At the DFT-r2SCAN level, an O atom (bonded to 4 Zn at 1.94 to 2.05 Å) in amorphous In-Zn oxide (In:Zn = 1:3) (defect-free, quenched sample 5) (remark: such values missed their lab check; a learned potential made the glass; the sign means little, as η is near 1) shows a quadrupole coupling C_Q of ¹⁷O of -2.31 MHz and a field-gradient asymmetry η of 0.94. At the HSE06 on r2SCAN+rVV10 geometries level, Pca2₁ ZrO2 with Mg on 6.25% and W on 6.25% of the cation sites (stress-free, one quasi-random Zr28Mg2W2O64 cell, uniform polarization reversal through the tetragonal structure) shows a calculated band gap (at the transition state) of 4.29 eV. According to r2SCAN + defect scattering theory, C at a vacancy of Au near Au on Al's site in AuAl (P21/m) (replacing one 2e Al atom whose nearest neighbor is Au at 2.61 Å, cell with β = 92°) (remark: not checked against measurements; may depend on the cell's size) has a residual resistivity in the dilute limit (averaged over directions) of 35.7 μΩ cm per at.%, a residual resistivity in the dilute limit (along a) of 55.4 μΩ cm per at.%, a residual resistivity in the dilute limit (along b) of 33.8 μΩ cm per at.% and a residual resistivity in the dilute limit (along c) of 18.0 μΩ cm per at.%. According to ωB97M-V/SMD//B3LYP-D4, aqueous-phase scission of the silicon–oxygen bond in Si(OSiH3)F2-OSiH3 (a molecular model for SiO2) by the F⁻ ion (6 further explicit waters, etchant at 1 mol/L, associative path) (remark: this method missed its lab check) has a gas-phase electronic part of the Gibbs energy barrier at 25 °C of 96.6 kJ/mol, a continuum solvation part of the Gibbs energy barrier at 25 °C of -61.1 kJ/mol, a zero-point part of the Gibbs energy barrier at 25 °C of -5.1 kJ/mol, a thermal enthalpy part of the Gibbs energy barrier at 25 °C of -9.5 kJ/mol and an entropic (-TΔS) part of the Gibbs energy barrier at 25 °C of 24.0 kJ/mol.